DFT results

Co1 Ir2 Ni2 Os1 Pt4 (1 0 5) surface in P4/mmm, slab: large
functional: learned potential, on a structure that it relaxed and DFT didn't
MLIP adsorption energy of N (MLIP-relaxed structure, no DFT relaxation): -0.33 eV
MLIP adsorption energy of O (MLIP-relaxed structure, no DFT relaxation): 0.48 eV
E_ads(N) − E_ads(O) from an MLIP (MLIP-relaxed structure, no DFT relaxation): -0.80 eV

TiNi4Ga3 in R-3m, (01-18) surface, slab: large
functional: learned potential, on a structure that it relaxed and DFT didn't
MLIP adsorption energy of N (MLIP-relaxed structure, no DFT relaxation): -1.78 eV

La2 Ni3 (0 1 0) surface in Cmcm
functional: learned potential, on a structure that it relaxed and DFT didn't
MLIP adsorption energy of N (MLIP-relaxed structure, no DFT relaxation): -1.29 eV